Relaxed structures from a DFT study of these cases:
- a (001) superlattice of anatase TiO2 and SnO2; 5 and 1 cation planes in turn, stress-free
- rutile SnO2; stress-free

They can include metastable forms, forms that only their symmetry keeps from distorting, and reference structures, such as a clean host or a free molecule. Many lattices were held, and may come from another functional. Learned potentials proposed many of the starting structures, and made any amorphous part.

A crystal, started in the anatase structure (SnTi5O12), relaxed in PBEsol with the lattice free:
{"group": "I-4m2", "cell": {"a": 3.794, "c": 29.379}, "sites": [["O", "4e", 0, 0, 0.1025], ["O", "4e", 0, 0, 0.2367], ["O", "4e", 0, 0, 0.4265], ["O", "4f", 0, 0.5, 0.1827], ["O", "4f", 0, 0.5, 0.5207], ["O", "4f", 0, 0.5, 0.656], ["Sn", "2b", 0, 0, 0.5], ["Ti", "2c", 0, 0.5, 0.25], ["Ti", "4e", 0, 0, 0.1694], ["Ti", "4f", 0, 0.5, 0.5891]]}

A crystal, started in the anatase structure (SnTi5O12), relaxed in r2SCAN+rVV10 with the lattice free:
{"group": "I-4m2", "cell": {"a": 3.799, "c": 29.224}, "sites": [["O", "4e", 0, 0, 0.1019], ["O", "4e", 0, 0, 0.2368], ["O", "4e", 0, 0, 0.4266], ["O", "4f", 0, 0.5, 0.1824], ["O", "4f", 0, 0.5, 0.5198], ["O", "4f", 0, 0.5, 0.6559], ["Sn", "2b", 0, 0, 0.5], ["Ti", "2c", 0, 0.5, 0.25], ["Ti", "4e", 0, 0, 0.1692], ["Ti", "4f", 0, 0.5, 0.5886]]}

A crystal, started in the anatase structure (SnTi5O12), relaxed in LDA with the lattice free:
{"group": "I-4m2", "cell": {"a": 3.764, "c": 29.128}, "sites": [["O", "4e", 0, 0, 0.1024], ["O", "4e", 0, 0, 0.2369], ["O", "4e", 0, 0, 0.4264], ["O", "4f", 0, 0.5, 0.1826], ["O", "4f", 0, 0.5, 0.5207], ["O", "4f", 0, 0.5, 0.6562], ["Sn", "2b", 0, 0, 0.5], ["Ti", "2c", 0, 0.5, 0.25], ["Ti", "4e", 0, 0, 0.1695], ["Ti", "4f", 0, 0.5, 0.5892]]}
